Simulation summary

Task: estimate the r2SCAN result for an As antisite on the Al site (As_Al) in zinc-blende AlAs (charge 0).
Answer: Bader charge of one As atom 0.0 Å from the defect center 0.24 e, mean Bader charge per atom for 4 As atoms lying 2.6 Å from the defect center -1.56 e, mean Bader charge per atom for 4 Al atoms lying 4.0 Å from the defect center 2.00 e, mean Bader charge per atom for 7 Al atoms lying 4.1 Å from the defect center 2.00 e and mean Bader charge per atom for 3 As atoms lying 4.7 Å from the defect center -1.99 e

Task: estimate the RPBE//rev-vdW-DF2 result for NH₃ adsorbed on the Rh(111) surface with 1.9 preadsorbed Cp ligands per nm² (1.57 nm² cell) (remark: the same calculation in rev-vdW-DF2 missed its lab check on clean surfaces).
Answer: surface binding energy of the adsorbate, Eb (negative if bound) -0.28 eV

Q: What does RPBE//r²SCAN+rVV10 give for the reaction SiH3* + H* → SiH2* + H2(g) (elimination from an adsorbed fragment; the group's H leaves with the other site's H, and its Si atom bonds to that site) at neighbouring atoms of two dimers in one row (Ge-SiH3 and Ge-H) on otherwise H-covered Si(001)-2×1 (2.36 nm² cell) (remark: not checked against measurements)?
A: The ΔE to the non-interacting products (reaction energy) is 0.85 eV, the reaction energy with products still adsorbed is 0.87 eV and the E_des (product) is -0.03 eV.

Q: What does PBEsol ΔSCF on r²SCAN+rVV10 geometries give for a C atom (in a molecule with no bond to the surface; bonded to 2 H and 2 C; C-C 1.52 Å) of intact adsorbed butanal on a-SiO₂ (4.1 OH/nm²) (coverage 0.69 per nm²) (remark: its lab check passed, but had no case like this; one small patch, and a learned potential made the glass; the surface is metastable, as it has a lower form; at best metastable, as a reacted form is lower)?
A: The C 1s core ionization energy (relative to the vacuum level of the surface with no adsorbate, calibrated using one experimental peak) is 290.45 eV.

Q: What does harmonic transition-state theory on RPBE//rev-vdW-DF2 give for the reaction Ru(C6H6)(chd)* → Ru(chd)* + C6H6* on Ru(10-15) (chd: 1,3-cyclohexadiene) (remark: no saddle, as the path falls straight to the products)?
A: The 200 °C forward rate constant, log10(k/s⁻¹) is 13.0, the 300 °C forward rate constant, log10(k/s⁻¹) is 13.1, the 400 °C forward rate constant, log10(k/s⁻¹) is 13.1, the common logarithm of the rate constant of the back reaction in s⁻¹ per site, at 300 °C and unit coverages is -6.1 and the log10 of the reactive uptake coefficient per gas-surface collision at T = 300 °C is 0.0.

Q: What does scalar-relativistic r²SCAN give for a two-atom system of uncharged Ca and I in free space (lowest electronic state found, positive if the I end is positive)?
A: The dipole moment at a separation of 0.25 Å is 1.37 D, the dipole moment at a separation of 0.3 Å is 0.64 D, the dipole moment at a separation of 0.35 Å is 1.16 D, the dipole moment at a separation of 0.4 Å is 1.30 D, the dipole moment at a separation of 0.45 Å is -4.86 D and the dipole moment at a separation of 0.5 Å is -5.59 D.

Task: estimate the one-shot HSE06 on r²SCAN+rVV10 orbitals and geometries result for a free-standing (-111) film of 5 cation layers cut from monoclinic (P21/c) HfO2 (with 3 NH3 taken up on each face per 44 Å² cell) (remark: not checked against measurements; sensitive to the arrangement of H; the k-mesh can miss a band edge).
Answer: IP (average of both sides) 5.14 eV, mean electron affinity of the two faces 0.75 eV and theoretical band gap (counting any surface states) 4.39 eV

Task: estimate the ωB97M-V/SMD//B3LYP-D4 result for Ge–Ge oxidation by H₂O₂(aq) in the GeHF₂-GeH₃ cluster model of Ge (3 further explicit waters, etchant at 1 mol/L, multistep oxidation) (remark: this method missed its lab check; ωB97M-V's barriers for Ge and SiGe are far above those from measured etch rates).
Answer: Gibbs free energy barrier at 25 °C (largest rise from the reactants or any preceding minimum) 117.9 kJ mol⁻¹, lg(k/s⁻¹) per bond from Eyring theory at 25 °C and c(etchant) = 1 mol/L -7.9 and per-bond log_10(k_TST/L mol⁻¹ s⁻¹) at 25 °C in the dilute limit -7.9

Q: What does DD-r²SCAN give for a C–vacancy defect pair (C_N–V_B) in cubic BN (in its lowest form at each charge) (remark: not checked against measurements)?
A: The minimum eigenvalue of the elastic dipole tensor P(q = -2), electron chemical potential at the VBM (positive for a defect that expands the host) is -5.2 eV, the elastic dipole tensor, middle principal component, q = -2, EF at VBM, positive if the defect expands the lattice is 15.5 eV and the largest principal elastic dipole component, q = -2, Fermi level referenced to and set at the VBM (positive sign for lattice dilation) is 15.5 eV.

Q: What does r²SCAN on r²SCAN+rVV10 geometries give for a C atom (bonded to H, 2 C and Zr; one of 5 alike) of intact adsorbed ZrCp(NMe2)3 on a-InGaZnO₄ (6.9 OH/nm²) (coverage 0.86 per nm²) (remark: one small patch, and a learned potential made the glass; the surface is metastable, as it has a lower form; at best metastable, as a reacted form is lower)?
A: The C Bader charge (ground state) is -0.09 e, the Bader atomic charge q(C) in the core-hole final state, hole charge counted is -1.27 e, the increase in the adsorbate's Bader electron population with the core hole (an overestimate of the charge transfer) is 0.17 and the spread of the C 1s initial-state shifts across like atoms (highest minus lowest) is 0.07 eV.

Task: estimate the a collision-limit estimate on CCSD(T)//PBE0-D3(BJ) result for the gas-phase reaction RuCpEt(CO)2 → RuEt(CO)2 + Cp (remark: not checked against measurements).
Answer: log₁₀ of the upper-bound high-pressure-limit rate coefficient in s⁻¹ at 200 °C -23.3, log₁₀ of the upper-bound high-pressure-limit rate coefficient in s⁻¹ at 300 °C -15.6 and log₁₀ of the upper-bound high-pressure-limit rate coefficient in s⁻¹ at 400 °C -10.3

Q: What does PBEsol give for Nb₇Ru₆B₈ (space group P6/m, No. 175) (r2SCAN structure)?
A: The ρ₀λ product along a (constant mean free path approximation) is 38.9 ×10⁻¹⁶ Ω m², the ρλ along the c axis at constant λ is 12.0 ×10⁻¹⁶ Ω m² and the resistivity scaling figure of merit ρλ (constant-λ approximation, from orientation-averaged σ) is 22.3 ×10⁻¹⁶ Ω m².

Task: estimate the RPBE result for Bi segregant at the N-terminated Cu(111)/TiN(111) coincidence interface (one solute atom per 0.66 nm², matched at 4:3 surface cells, rotated by 30°, TiN strained by -2.4% and -2.4%) (remark: not checked against measurements; an idealized interface, with no sites tried inside the TiN).
Answer: minimum segregation energy over all sites, relative to a substitutional site in bulk Cu (negative if bound) 0.05 eV

Task: estimate the ωB97X-D3(BJ) result for gaseous MgCp(NHMe)⁺ (doublet, cation of: (cyclopentadienyl)(methylamido)magnesium).
Answer: zero-point vibrational energy 3.733 eV

Q: What does HSE06 give for a threefold-coordinated Ga with a dangling bond, bonded to two As and one O, near the interface of Al₂O₃ on the Ga-terminated GaAs(001) surface (0.7 Å into the GaAs from interface 1, the upper cation-terminated (001) face of GaAs against Al2O3) (remark: one site in one model; a metastable level; this method failed its lab check on Si and SiC)?
A: The Et − Ev (+1/0), GaAs is 1.15 eV, the distance below the GaAs CBM of the Fermi level at which charge states +1 and 0 have equal formation energy is 0.10 eV, the Fermi level above the amorphous Al₂O₃ VBM at which charge states +1 and 0 have equal formation energy is 3.91 eV, the (+1/0) charge transition level below the CBM of amorphous Al₂O₃ is 1.53 eV, the Et − Ev (0/-1), GaAs is 1.12 eV and the distance below the GaAs CBM of the Fermi level at which charge states 0 and -1 have equal formation energy is 0.13 eV.

Task: estimate the a mean-field microkinetic model on RPBE//rev-vdW-DF2 (worse than guessing on published processes) result for thermal atomic layer deposition of NiSi from Ni(PF₃)₄, followed by SiH₄ and then H₂, on the mixed Ni/Si-terminated NiSi(111) surface (doses: 10 Pa for 2 s then 100 Pa for 10 s then 100 Pa for 10 s, with 5 s purges) (remark: this model missed its lab check; no growth of NiSi; that may be false, as this functional puts deposition too far uphill; not yet steady).
Answer: net Ni growth per cycle at 200 °C 0.0090 atoms/nm², net Si growth per cycle at 200 °C 0.011 atoms/nm², net Ni growth per cycle at 300 °C 0.00 atoms/nm² and net Si growth per cycle at 300 °C 0.044 atoms/nm²

Task: estimate the PBE0-D3(BJ)//ωB97X-D3(BJ) result for MoO₂Br₂ + Si₂H₆ → MoO(SiH₃O)(SiH₃)Br₂ (addition, gas phase) (remark: not checked against measurements).
Answer: H(TS) − H(separated reactants) at 298 K on the singlet (S = 0) surface 124.1 kJ mol⁻¹

Task: estimate the ωB97X-D3(BJ) result for gaseous YCl⁺ (doublet, cation of: yttrium monochloride).
Answer: net Hirshfeld charge on the Y atom 1.14 e, net Hirshfeld charge on the Cl atom -0.14 e, unpaired spin population on yttrium from Hirshfeld analysis 0.98 and unpaired spin population on chlorine from Hirshfeld analysis 0.02

Task: estimate the PBEsol on rescaled r²SCAN geometries result for interstitial F (Fᵢ) in TiN (space group Fm3̄m, No. 225) (under 1 bar each of HF and H2, if no compound forms) (remark: not checked against measurements).
Answer: common logarithm of the equilibrium F-to-host atom ratio in solid solution at 100 °C -79.7, common logarithm of the equilibrium F-to-host atom ratio in solid solution at 400 °C -46.5 and common logarithm of the equilibrium F-to-host atom ratio in solid solution at 800 °C -31.1

Q: What does PBE0-D4//rev-vdW-DF2 give for the sublimation Al2(C12H27O4Si)2(Me)4(s) → Al2(C12H27O4Si)2(Me)4(g) (C12H27O4Si has SMILES CC(C)(C)O[Si]([O-])(OC(C)(C)C)OC(C)(C)C) (molecular crystal, space group Pnn2, 2 formula units per primitive cell) (remark: the same calculation in rev-vdW-DF2 missed its lab check on differences between like compounds)?
A: The static sublimation energy without vibrational contributions is 131.9 kJ mol⁻¹, the Δ_subH at 298 K (approximated by static Δ_subE − 2RT) is 127.0 kJ mol⁻¹ and the D4 London dispersion contribution to the sublimation energy (no vibrations) is 158.3 kJ mol⁻¹.

Task: estimate the r²SCAN+rVV10 result for a Cl atom (bonded to Ir of the surface; one of 3 alike) of reacted GeCl4 (split into ClGe (on Ir) and 3 × Cl (on Ir)) on Ir(111), with a quarter layer of O in fcc hollows (2×2) (coverage 0.98 per nm²) (remark: other products may be lower).
Answer: Cl–Ir(surf) bond length 2.31 Å and vertical position with respect to the top non-H surface atom prior to adsorption 1.1 Å

Q: What does r2SCAN give for an O atom (bonded to 1 In, 1 Ga and 2 Zn at 1.83 to 2.19 Å) in amorphous indium gallium zinc oxide with an atomic ratio of In:Ga:Zn = 2:1:1 (defect-free, quenched sample 4) (remark: such values missed their lab check; a learned potential made the glass)?
A: The ¹⁷O NMR quadrupolar coupling parameter C_Q is -0.92 MHz and the asymmetry parameter η of the electric field gradient tensor is 0.86.

Task: estimate the optB88-vdW//rev-vdW-DF2 result for the surface reaction TaBr₅* + AlCl₃* ⟶ AlBrCl₃* + TaBr₄* on the Al-terminated Al₃Ta(110) slab (remark: this method puts whole depositions too far uphill).
Answer: reaction energy at infinite separation of the adsorbed species -0.89 eV

Q: What does r²SCAN-D4//ωB97X-D3(BJ) give for the gas-phase DEA reaction MnF₂ + e⁻ → MnF + F⁻ (remark: not checked against measurements)?
A: The thermochemical threshold Eth(0 K) is 2.26 eV.

Q: What does scalar-relativistic CCSD(T) give for La (free atom, neutral) (lowest spin-unrestricted state found)?
A: The net number of unpaired spins is 1.

Task: estimate the ωB97X-D3(BJ) result for gaseous Zn(C2H4)(C2H5).
Answer: magnitude of the dipole moment 0.28 D

Q: What does rev-vdW-DF2 on r²SCAN+rVV10 geometries give for 1T-PtS₂ monolayer, free-standing, with one top-side S point vacancy and one W atom (remark: the same calculation in r2SCAN+rVV10 missed its lab check; a lower state that displaces an atom of the sheet isn't counted)?
A: The binding strength at the deepest site, measured from the isolated atom (positive if bound) is 6.23 eV.

Q: What does ωB97X-D3(BJ) give for gaseous TaF5(thf)⁻ (doublet, anion of: pentafluoro(tetrahydrofuran)tantalum)?
A: The max. bond angle F-Ta-O is 178 deg.

Q: What does r²SCAN molecular dynamics give for one impact of a neutral 25 eV Ar atom on bare Si(100), with buckled dimers (p(2×2)) (incident along the normal, on a line that passes 1.79 Å from Si at the top and 0.84 Å from Si 1.4 Å below the top, slab at 0 K, depths below the host's highest atom, negative above it) (remark: one trajectory, not a mean)?
A: The kinetic energy of the target slab 1.2 fs into the simulation is 0.00 eV, the kinetic energy of the target slab 7.1 fs into the simulation is 0.00 eV, the kinetic energy of the target slab 13 fs into the simulation is 0.01 eV, the kinetic energy of the target slab 19.1 fs into the simulation is 0.08 eV, the kinetic energy of the target slab 25.4 fs into the simulation is 0.46 eV and the kinetic energy of the target slab 32.3 fs into the simulation is 1.67 eV.

Task: estimate the r²SCAN-D4//ωB97X-D3(BJ) result for the gas-phase dissociative electron attachment e⁻ + Rh(C5Me5)(cod) → Rh(cod)⁻ + C5Me5 (cod: 1,5-cyclooctadiene) (remark: not checked against measurements; a ground state's spin is unsure).
Answer: thermochemical threshold Eth(0 K) 3.71 eV

Task: estimate the HSE06 + transition-state theory with a kT/h prefactor result for host O atom near the interface of a-HfO₂ on a-InGa₃Zn₂O₈ (2.5 Å into the amorphous InGa3Zn2O8 from interface 1, total charge +1, reaction: O-H → H on another O, sought towards the channel's middle) (remark: one path at one site in one model; not checked against measurements).
Answer: log10(kf/s⁻¹) with zero-point energy correction at 125 °C 9.6, log10(kf/s⁻¹) with zero-point energy correction at 400 °C 11.2, log10 k_−1 (k_−1 in s⁻¹, reverse step, ZPE-corrected) at 125 °C -3.2 and log10 k_−1 (k_−1 in s⁻¹, reverse step, ZPE-corrected) at 400 °C 3.6

Task: estimate the HSE06 + Boltzmann transport with a constant mean free path result for NiBi2 (space group C2/m) (r2SCAN structure, axes b < c < a) (remark: the same calculation in r2SCAN missed its lab check; the mean Hall coefficient's sign depends on the scattering that is assumed).
Answer: ordinary Hall effect (OHE) coefficient averaged over orientations at 295 K (weak field, negative for electrons) -1.68 ×10⁻¹⁰ m³/C